DFT results

- Hf2TiCoV4Ge4 (Amm2): PET-OMat-S (machine-learned potential) (remark: doubtful: the cell and its end members may not have kept one structure) energy of mixing from HfTiV2Ge2 and HfCoV2Ge2 in the I4mm structure 20.53 meV/atom